Compound & Case & Functional & Remark & Binding energy (positive if bound) relative to 4 separate atoms of interstitial H 8.4 Å into the Si (Fermi level at the VBM of Si) [eV] & Binding energy (positive if bound) relative to 4 separate atoms of interstitial H 8.4 Å into the Si (Fermi level at mid-gap of Si) [eV] \\
\hline
a Si vacancy with added 4 H near the interface of Si2N2O on Si(001) & 3.5 Å into the Si from interface 1 & DFT (r2SCAN) & one site in one model; a broken-symmetry spin state; not checked against measurements & 7.69 & 9.21 \\